{"compound": "InGaZnO4 with an amorphous structure", "system": "O atom (bonded to 2 Ga; to 1 In, 1 Ga and 1 Zn without the defect; 2.74 Å from the defect) at an O vacancy (charge +2; the missing O was bonded to 1 In and 2 Ga; nearest metals In at 2.1 Å, Ga at 2.6 Å, Ga at 2.7 Å, Ga at 2.8 Å and Zn at 3.0 Å)", "method": "HSE06 on r2SCAN geometries", "remark": "such values missed their lab check; a learned potential made the glass; includes a lasting rearrangement of the glass", "¹⁷O quadrupolar coupling constant C_Q [MHz]": -6.43}